We ran WC on AlGaSb<sub>2</sub> in P-4m2 and found that its energy of mixing ΔE<sub>mix</sub> (reference states: AlSb and GaSb, both in space group F-43m) is 3.478 meV/atom.